Task: estimate the HSE06 result for Al substituting for Si close to the interface of SiO2 with the polar 4H-SiC surfaces (1.4 Å into the 4H-SiC from interface 2, the C face, (000-1), of 4H-SiC against SiO2, at a site bonded to 4 C) (remark: one site in one model; includes a wider rearrangement of the stack; this method missed its lab check).
Answer: effective electron correlation energy, U_eff, of the defect in charge state 0 1.78 eV